ScZrRuAg(110) surface [P4mm], 9.0 Å thick by HSE06 => calculated band gap 0.0 eV
TeO2 [Pmc21] by RS-DDH => calculated band gap 4.8 eV [lab value: TeO2 (α, P41212): optical gap 3.75 eV]
Hf4Zr2CoBi2 [Amm2] by HSE06 => calculated band gap 0.0 eV
SrCaCr2O8 [I-4m2] by r²SCAN => calculated band gap 2.7 eV
NbV3Te8 [R-3m], sheet, 2 layers by LDA => calculated band gap 0.0 eV
La2PtPd [R-3m], (11-20) surface, 4.2 Å film by HISS => calculated band gap 0.0 eV
CdHgZn2Se4 [Pm] by PBEsol => calculated band gap 0.2 eV
Fe2Pt3(010) surface [Fdd2], 12.9 Å thick by HSE06 => calculated band gap 0.0 eV